DFT results

BaAgPb (P63/mmc) by DFT (r2SCAN) => formation enthalpy -0.47 eV atom⁻¹